r2SCAN gives tetragonal Ga2GeTi5 (space group I4/mcm, No. 140) a states at the Fermi level per eV per atom of its element (Ti 3d) of 0.83, a states at the Fermi level per eV per atom of its element (Ga 4s) of 0.011, a states at the Fermi level per eV per atom of its element (Ga 4p) of 0.18, a states at the Fermi level per eV per atom of its element (Ge 4s) of 0.005 and a states at the Fermi level per eV per atom of its element (Ge 4p) of 0.072.
r2SCAN+rVV10 gives monoclinic As2La6SeTe3 (space group C2/m, No. 12) a states at the Fermi level per eV per atom of its element (Se 4p) of 0.038.
r2SCAN gives orthorhombic Ba3MgZn7 (space group Cmcm, No. 63) a states at the Fermi level per eV per atom of its element (Ba 5d) of 1.41 and a states at the Fermi level per eV per atom of its element (Zn 3d) of 0.008.
r2SCAN predicts that monoclinic Pd3Sb2Sr2 (space group C2/m, No. 12) has a states at the Fermi level per eV per atom of its element (Sr 4d) of 0.43, a states at the Fermi level per eV per atom of its element (Pd 4d) of 0.20, a states at the Fermi level per eV per atom of its element (Sb 5s) of 0.040 and a states at the Fermi level per eV per atom of its element (Sb 5p) of 0.36.
r2SCAN gives rhombohedral Ga2InPdSc4 (space group R-3m, No. 166) a states at the Fermi level per eV per atom of its element (Sc 3d) of 0.64, a states at the Fermi level per eV per atom of its element (Pd 4d) of 0.30, a states at the Fermi level per eV per atom of its element (In 5s) of 0.029, a states at the Fermi level per eV per atom of its element (In 5p) of 0.25, a states at the Fermi level per eV per atom of its element (Ga 4s) of 0.033 and a states at the Fermi level per eV per atom of its element (Ga 4p) of 0.18.
r2SCAN predicts that CaIr2In9 (space group P6/mmm) has a states at the Fermi level per eV per atom of its element (Ca 3d) of 0.27, a states at the Fermi level per eV per atom of its element (Ir 5d) of 0.37, a states at the Fermi level per eV per atom of its element (In 5s) of 0.066 and a states at the Fermi level per eV per atom of its element (In 5p) of 0.15.
r2SCAN gives monoclinic AlAuSn (space group C2/m, No. 12) a states at the Fermi level per eV per atom of its element (Au 5d) of 0.051, a states at the Fermi level per eV per atom of its element (Al 3p) of 0.22, a states at the Fermi level per eV per atom of its element (Sn 5s) of 0.056 and a states at the Fermi level per eV per atom of its element (Sn 5p) of 0.40.
r2SCAN+rVV10 predicts that PaHSeI (space group R3m) has a states at the Fermi level per eV per atom of its element (Pa 6d) of 0.096, a states at the Fermi level per eV per atom of its element (Pa 5f) of 1.67, a states at the Fermi level per eV per atom of its element (H 1s) of 0.00, a states at the Fermi level per eV per atom of its element (Se 4p) of 0.048 and a states at the Fermi level per eV per atom of its element (I 5p) of 0.028.
r2SCAN predicts that cubic CuHfMoTi (space group F-43m, No. 216) has a states at the Fermi level per eV per atom of its element (Hf 5d) of 0.70, a states at the Fermi level per eV per atom of its element (Ti 3d) of 0.99, a states at the Fermi level per eV per atom of its element (Mo 4d) of 0.48 and a states at the Fermi level per eV per atom of its element (Cu 3d) of 0.17.
r2SCAN predicts that CaYNi2Ge4 (space group Amm2) has a states at the Fermi level per eV per atom of its element (Ca 3d) of 0.21, a states at the Fermi level per eV per atom of its element (Y 4d) of 0.43, a states at the Fermi level per eV per atom of its element (Ni 3d) of 0.43, a states at the Fermi level per eV per atom of its element (Ge 4s) of 0.045 and a states at the Fermi level per eV per atom of its element (Ge 4p) of 0.22.
r2SCAN predicts that hexagonal AlNiTh (space group P-62m, No. 189) has a states at the Fermi level per eV per atom of its element (Th 6d) of 0.44, a states at the Fermi level per eV per atom of its element (Th 5f) of 0.13, a states at the Fermi level per eV per atom of its element (Ni 3d) of 0.20 and a states at the Fermi level per eV per atom of its element (Al 3p) of 0.20.
r2SCAN gives Zr6CuGa2 (space group P-62m) a states at the Fermi level per eV per atom of its element (Zr 4d) of 1.16, a states at the Fermi level per eV per atom of its element (Cu 3d) of 0.14, a states at the Fermi level per eV per atom of its element (Ga 4s) of 0.020 and a states at the Fermi level per eV per atom of its element (Ga 4p) of 0.37.
r2SCAN predicts that tetragonal MoVW2 (space group P4/mmm, No. 123) has a states at the Fermi level per eV per atom of its element (V 3d) of 0.39, a states at the Fermi level per eV per atom of its element (W 5d) of 0.23 and a states at the Fermi level per eV per atom of its element (Mo 4d) of 0.24.
r2SCAN predicts that tetragonal Ga5LiRh (space group P4/mmm, No. 123) has a states at the Fermi level per eV per atom of its element (Rh 4d) of 0.40, a states at the Fermi level per eV per atom of its element (Ga 4s) of 0.11 and a states at the Fermi level per eV per atom of its element (Ga 4p) of 0.28.
r2SCAN predicts that tetragonal Pd3Sc2Zr (space group P4/mmm, No. 123) has a states at the Fermi level per eV per atom of its element (Sc 3d) of 0.64, a states at the Fermi level per eV per atom of its element (Zr 4d) of 1.26 and a states at the Fermi level per eV per atom of its element (Pd 4d) of 0.20.
r2SCAN gives monoclinic B2ScW (space group P2/c, No. 13) a states at the Fermi level per eV per atom of its element (Sc 3d) of 0.37, a states at the Fermi level per eV per atom of its element (W 5d) of 0.62 and a states at the Fermi level per eV per atom of its element (B 2p) of 0.078.